Computed values

crystal	space group	system	method	result
tetragonal Mn₄P₂Sc	P4₂/mnm	-	r2SCAN+rVV10	DOS near EF (about ±0.4 eV) 0.816 states/eV per atom
(010)-oriented orthorhombic BrN₃Pb surface	Pnma	4.2 Å thick	r2SCAN meta-GGA	E_vac − E_VBM 6.56 eV